DFT results

## IrCu4Ag [P3m1], +3% uniaxial strain along [11-20], other dimensions held
AM05 results
remark: doubtful: the average over energy may be far from the value at the Fermi level itself, and can even change the other way
density of states within about 0.2 eV of the Fermi energy: 0.559 states/eV per atom

## Co1 Zn5 Zr1 [P4/mmm, tetragonal]
DFT (r2SCAN) results
density of states within about 0.2 eV of the Fermi energy: 0.595 states/eV per atom

## Ca2Au2Ag3 [C2/m]
BEEF-vdW results
density of states within about 0.2 eV of the Fermi energy: 0.310 states/eV per atom

## PdIn [Pm-3m]
hybrid DFT (HSE06) results
density of states within about 0.2 eV of the Fermi energy: 0.264 states/eV per atom
average band velocity magnitude at E_F: 13.00 10⁵ m/s

## Ga2 Sb2 Se3 Te3 [P2/m, monoclinic], [010]–[100] shear strain: +5.4%
TASK results
density of states within about 0.2 eV of the Fermi energy: 0.309 states/eV per atom

## Co1 Ti1 [Pm-3m, cubic]
hybrid DFT (HSE06) results
density of states within about 0.2 eV of the Fermi energy: 0.295 states/eV per atom
spin polarisation near the Fermi level: 60.50 %
largest on-site spin moment: 1.606 μ_B

## CeCu2Sn2 [I4/mmm]
DFT (LDA) results
density of states within about 0.2 eV of the Fermi energy: 2.464 states/eV per atom
spin polarisation near the Fermi level: 83.69 %
largest on-site spin moment: 0.688 μ_B

## Ni7 V1 [P-6m2, hexagonal]
DFT (r2SCAN) results
remark: doubtful: the average over energy may be far from the value at the Fermi level itself, and can even change the other way
density of states within about 0.2 eV of the Fermi energy: 1.537 states/eV per atom

## A15 Cr3Pt, under biaxial strain of +2.25% in the (111) plane, other dimensions fixed
r2SCAN-L results
density of states within about 0.2 eV of the Fermi energy: 1.606 states/eV per atom
strain energy: 20.60 meV atom⁻¹
mean in-plane stress (negative in compression): 11.15 GPa

## Ta5Nb2 [I4/mmm], -4.5% biaxial strain in the (001) plane
DFT (r2SCAN) results
remark: doubtful: the average over energy may be far from the value at the Fermi level itself, and can even change the other way
density of states within about 0.2 eV of the Fermi energy: 1.270 states/eV per atom

## As1 Ba1 F1 [Cmcm, orthorhombic]
DFT (r2SCAN) results
remark: doubtful: the k-mesh, or the interpolation on it, may be too coarse
density of states within about 0.2 eV of the Fermi energy: 0.172 states/eV per atom

## Mn2Fe2Pd3 [Imm2]
hybrid DFT (HSE06) results
density of states within about 0.2 eV of the Fermi energy: 0.302 states/eV per atom
spin polarisation near the Fermi level: -27.44 %
largest on-site spin moment: 3.870 μ_B